DFT results

When an O atom (bonded to 2 In and 2 Zn at 1.93 to 2.18 Å) in low-density a-InGaZnO4 (ρ = 5.24 g/cm³) (defect-free, quenched sample 8) is calculated with r2SCAN with semicore states (remark: such values missed their lab check; a learned potential made the glass; the sign means little, as η is near 1), the ¹⁷O quadrupole coupling C_Q (eQV_zz/h) is -1.11 MHz.